First-principles data

With HSE06 on r2SCAN geometries, we obtain for GaP (F-43m) with Sn on 3.12% of the Ga sites (7.7×10²⁰ cm⁻³) (periodic array of neutral dopants, at the undoped r2SCAN lattice, no spin-orbit coupling) (remark: this method missed its lab check; the sampled k-points may miss some valleys) an optical mass m_opt with the donors replaced by host atoms and jellium at the same free-electron count of 0.418 m_0 and an unscreened plasma energy ħω_p of the undoped host at the same electron density in jellium of 1.60 eV.

With r2SCAN meta-GGA, we obtain for an O atom (bonded to 4 Zn; 3.30 Å from the defect) at an O vacancy (charge 0; the missing O was bonded to 4 Zn; nearest metals Zn at 1.5 Å, Zn at 1.5 Å, Zn at 1.9 Å, Zn at 2.4 Å and Zn at 3.4 Å) in amorphous Ga-Zn oxide (Ga:Zn = 1:5) (remark: not checked against measurements; a learned potential made the glass; with the core hole its sign may differ) an initial-state oxygen 1s core-electron binding energy minus its mean value in the film without defects of 0.00 eV and a ΔEB(O 1s, initial state) with respect to the same site in the defect-free cell of -0.29 eV.

Calculations on an isolated W atom adsorbed on Ir(111) covered by two pseudomorphic Pt overlayers with r2SCAN+rVV10 (remark: the added element's arrangement is assumed) yield a nearest-neighbor Pt distance at the lowest-energy site of 2.32 angstrom, an adsorption height at the most stable site, measured from the clean surface's topmost atom of 1.70 angstrom, a net atomic charge from Bader analysis at the most stable site of 1.08 e and an absolute value of the Hirshfeld-projected spin moment on the adatom, most stable site of 0.00 μB.

With optB88-vdW//rev-vdW-DF2, we obtain for adsorbed CH3 on a NiAl(110) surface terminated by aluminum and nickel and already carrying 2.4 acetylacetonate ligands per square nanometer (1.64 nm² cell, acac: acetylacetonate) (remark: the same calculation in rev-vdW-DF2 missed its lab check on clean surfaces; the clean surface's cell may differ in width) an adsorption energy penalty vs. the clean surface (positive = weaker binding) of -0.07 eV.

Calculations on a Si atom (bonded to 4 Si at 2.43 to 2.51 Å; 1.8 Å from the defect's centre; 3.4 Å into the Si from the interface) at a Si vacancy with added H (charge 0; spin moment 1 μB; 3.0 Å into the Si from the interface) in a stack of SiO2/Si(001) (model 3) with HSE06 ΔSCF (remark: atoms' shifts narrowly missed their lab check; one small model of the interface; the mean of any spin-split line; atoms move off their sites; the frozen core made Si's shifts 12% too large in test molecules) yield a ΔBE (Si 2p, same atom, with defect minus without) of 0.38 eV.

With DD-PBE0 on HSE06 geometries, we obtain for the Hg_Ga defect in β-Ga2O3 (charge +1, spin 1, on the Ga site with 6 O at a mean 2.00 Å, about Cs symmetry, nucleus: Ga with 6 O at 1.92 to 2.08 Å, 3.14 Å from the atom with the most spin, mean of 2 alike) (remark: the isotropic part lacks core polarization) an A_iso(⁶⁹Ga) of -25.1 MHz and a Ga-69 dipolar hyperfine constant A_dip (A∥ = A_iso + 2A_dip) of 0.29 MHz.

Calculations on the Au_W defect in WO3 (space group P2_1/c) (atoms exchanged with reservoirs of the pure elements) with r2SCAN with HSE06 band edges (remark: not checked against measurements) yield a defect formation energy with EF halfway between the VBM and CBM of 12.30 eV and a preferred defect charge q with the electron chemical potential at mid-gap of -1 e.

With r2SCAN+rVV10, we obtain for the reaction Si-O + HCl → Si-Cl + H-O of one molecule with one Si-O bond in amorphous Hf2Si2O5N2 (at one 1.67 Å bond picked as typical, with the attacked Si bonded to 2 O and 2 N, and the leaving O to 2 Si at an angle of 129° to the bond, at the transition state) (remark: a learned potential made the glass; other bonds change too; the highest of 2 saddles) a leaving-group distance d(Si–O_lg) at the attacked Si of 1.96 angstrom, a d(Si–Cl) between the attacked atom and the Cl from the molecule of 2.58 angstrom, a distance between the Cl of the molecule and the transferred H of 2.08 angstrom and an internuclear distance r from the migrating H to the leaving-group O of 0.99 angstrom.

Calculations on an O atom (bonded to 2 In and 1 Ga; 2.74 Å from the defect) at an O vacancy with one H 3.4 Å away (charge -1; as H on metal; the missing O was bonded to 1 In, 1 Ga and 2 Zn; the metals nearest to the vacant site are In at 1.4 Å, In at 2.1 Å, In at 2.1 Å, Zn at 3.0 Å and Ga at 3.4 Å) in amorphous multicomponent oxide with In, Ga and Zn cations in a mole ratio of 4:2:3 with r2SCAN meta-GGA (remark: not checked against measurements; a learned potential made the glass; metals trap two of the electrons, and in HSE06 such forms are almost never as stable as charge +1; without the cell's charged background, about 0.2 eV higher per unit of positive charge; with the core hole its sign may differ) yield an initial-state oxygen 1s core-electron binding energy minus its mean value in the film without defects of -0.18 eV and a ΔEB(O 1s, initial state) with respect to the same site in the defect-free cell of -0.17 eV.

With LAK on r2SCAN geometries, we obtain for an O atom (bonded to 1 In and 2 Ga; 3.10 Å from the defect) at an O vacancy (charge 0; the missing O was bonded to 2 Ga and 1 Zn; nearest metals Ga at 1.3 Å, Zn at 1.9 Å, Ga at 2.7 Å, Zn at 2.8 Å and In at 3.4 Å) in amorphous In-Ga-Zn oxide (In:Ga:Zn = 2:1:2) (remark: such values missed their lab check; a learned potential made the glass; includes a lasting rearrangement of the glass) an oxygen-17 quadrupolar coupling C_Q of 5.17 MHz.

Calculations on the reaction RuCp(CO)2* → Ru(CO)2* + (Cp)* on Ru(10-11) with harmonic transition-state theory on RPBE//rev-vdW-DF2 (remark: a much lower path may exist; DFT didn't follow the whole path) yield a log10(k1/s⁻¹), forward step, T = 200 °C of -2.7, a log10(k1/s⁻¹), forward step, T = 300 °C of 0.1, a log10(k1/s⁻¹), forward step, T = 400 °C of 2.1 and a log10 of the site-normalized backward rate constant in s⁻¹ at unit coverages, 300 °C of -0.4.

Calculations on a C atom (bonded to 2 H, O and C; one of 4 alike) of intact adsorbed Si(OEt)4 on hydroxylated m-ZrO2(-111) slab with 4.5 bridge-bonded OH per nm² of surface (surface concentration Γ = 0.75 nm⁻²) with PBEsol ΔSCF on r2SCAN+rVV10 geometries (remark: not checked against measurements; a bond of the surface opens) yield a ΔEB C 1s (ref. C bonded to 2 H, O and C in gaseous TEOS) of -0.64 eV.

With HSE06 on r2SCAN geometries, we obtain for a Ga atom (bonded to 4 O; 3.80 Å from the defect) at an O vacancy (charge 0; the missing O was bonded to 2 In and 1 Ga; nearest metals In at 1.7 Å, Ga at 1.8 Å, In at 2.6 Å, Zn at 3.7 Å and Ga at 3.8 Å) in amorphous In-Ga-Zn oxide (In:Ga:Zn = 10:1:1) (remark: such values missed their lab check; a learned potential made the glass) a NQCC C_Q for Ga-71 of 15.8 MHz.

Calculations on the reaction O-H* + Sn(OMe)4 → O-Sn(OMe)3* + MeOH (first ligand exchange) on hydroxylated rutile-phase SnO2(110) bearing 4.7 terminal and 4.7 bridging OH groups per nm² (surface cell area 1.29 nm²) with r2SCAN+rVV10 (remark: other bonds change too; sensitive to the slab's thickness) yield a Bader charge of the reacting H atom at the transition state of 0.66 e and a Bader charge of the reacting Sn atom at the transition state of 2.52 e.

Calculations on the reaction Al* + 3 F* + 2 CH3COOH(g) → Al vacancy + AlF(CH3COO)2(g) + 2 HF(g) at a top Al atom (originally bonded to 3 F and 3 O) on F-terminated α-Al2O3(0001) (10.2 F/nm²) (restructured surface, 1.37 nm² supercell) with ωB97M-V//r2SCAN+rVV10 (remark: r2SCAN+rVV10 missed its lab check on which materials etch; the surface has many rebuilt forms, and lower ones may exist) yield an overall ΔE per removed atom of 4.23 eV.

With PW6B95-D3(BJ)//ωB97X-D3(BJ), we obtain for a protonolysis intermediate (Rh(CH2CHCH2)(CO)2 + PH3 → Rh(PH2)(CO)2 + CH3CHCH2, gas phase) (singlet, containing the reactant's Rh–C bond and the product's Rh–P bond but no other reacting bond) (remark: not checked against measurements) a relative enthalpy ΔH at 298 K (isolated reactants taken as zero) of 35.5 kJ/mol.

With ωB97M-V//r2SCAN+rVV10, we obtain for the ligand transfer F* + Ga(NMe2)3 → NMe2* + GaF(NMe2)2, which hands NMe2 to a top Li atom (originally bonded to 5 F) on LiF (100) surface (surface unit cell of 1.18 nm²) (remark: r2SCAN+rVV10 missed its lab check on barriers; a lower path may exist; no saddle was found; the product has a lower form) a barrier height measured from the adsorbed state of 4.26 eV.

With RPBE//r2SCAN+rVV10, we obtain for the removal of one surface atom as Au(g) on O-covered Au(111) at a coverage of 13.7 O atoms/nm², starting from the clean surface (surface unit cell of 0.87 nm²) (remark: not checked against measurements; a rebuilt layer, which a real surface needn't reach; an upper bound) an E_rem, lowest value among the sites found, any ligands sourced from the surface of 2.74 eV.

Calculations on a S_Si-Sb_Si pair in Si (spin magnetic moments of 0 and 1 μB in charge states +1 and 0, respectively) with r2SCAN meta-GGA (remark: it has rearranged away from the named sites; depends on the cell's size; such values missed their lab check) yield an emission FWHM at 0 K for hole capture in charge state 0 of 0.07 eV.

With ωB97X-D3(BJ), we obtain for the gas-phase abstraction reaction of SiCl(CH3)3 with CF3 to give SiCl(CH2)(CH3)2 and CHF3 an entropy of activation at 298 K and 1 bar (doublet pathway, from separated reactants) of -143.7 J/(mol K) and a ZPE contribution to ΔH‡ relative to the separated reactants on the doublet surface of -11.1 kJ/mol.

With r2SCAN meta-GGA, we obtain for Zn diffusion along the Ir(111)/Ti-terminated TiN(111) coincidence interface (surface cell ratio 16:13, misorientation 13.9°, ε1 = 0.8% and ε2 = 0.8% in TiN) (remark: this method missed its lab check; an idealized interface; metastable, as the host can rebuild around the defect) a relative energy of the substitutional Zn–vacancy pair on Ir sites, referenced to the most stable Zn state there of 1.25 eV.

With r2SCAN on HSE06 geometries, we obtain for a C_O-F_O pair in ferroelectric orthorhombic HfO2 (charge 0, spin 1/2, on the O site with 3 Hf at a mean 2.10 Å and the O site with 4 Hf at a mean 2.18 Å, about C1 symmetry, nucleus: O with 4 Hf at 2.14 to 2.25 Å, 2.53 Å from the atom with the most spin) (remark: this charge is never the stable one; the electron may be partly the host's own; in a test radical the isotropic part was over 25% off the all-electron value) an isotropic ¹⁷O HFCC of -32.7 MHz and a ¹⁷O dipolar hyperfine coupling T (A∥ = a_iso + 2T) of -10.2 MHz.

With HISS, we obtain for a Ga vacancy near the Al2SiO5/GaN(0001) interface (interface 1 (Al2SiO5 on Ga-polar GaN(0001)), 3.5 Å into the GaN) (remark: one site in one model; a metastable level in HSE06; the defect moves or rebonds away from this site; includes a wider rearrangement of the stack; the same calculation in HSE06 missed its lab check) a +2/+1 CTL relative to the GaN VBM of 2.42 eV.

With rev-vdW-DF2, we obtain for the reaction Al(CH3CH(CH2)CH3)3(g) + Ru(tmm)(CO)3(g) → RuAl(s) + 3 CH3C(CH2)CH3(g) + 4/3 CH3CCH(g) + 3 CO(g) + 11/6 H2(g) (tmm: trimethylenemethane) (remark: this method missed its lab check, putting depositions too far uphill) a reaction energy from total electronic energies of 5.25 eV, a reaction free energy at 200 °C with each gas at 1 bar of -0.64 eV, a reaction free energy at 300 °C with each gas at 1 bar of -1.71 eV and a reaction free energy at 400 °C with each gas at 1 bar of -2.77 eV.